First-principles data

Compound; Case; Theory; Remark; Result
the reaction NO* → N* + O* on Ru/Si-terminated CsCl-type RuSi(110); -; harmonic transition-state theory on rev-vdW-DF2; this method missed its lab check on barriers; "log10 of the forward rate coefficient in s⁻¹ at 200 °C 5.5; log10 of the forward rate coefficient in s⁻¹ at 300 °C 6.6; log10 of the forward rate coefficient in s⁻¹ at 400 °C 7.4; 300 °C reverse rate constant per site at unit coverages, log10(k/s⁻¹) -7.1"
the aqueous cleavage of the Si-O bond of SiH3-OSiH3 (a cluster model of hydrogen silsesquioxane) by HF2⁻; 3 further explicit waters, etchant at 1 mol/L, associative path; ωB97M-V/C-PCM//B3LYP-D4; this method missed its lab check; "free energy of activation ΔG_act (25 °C, max. rise from reactants or any prior minimum) 64.3 kJ/mol; log₁₀(k_TST/s⁻¹) per bond (25 °C, [etchant] = 1 M) 1.5"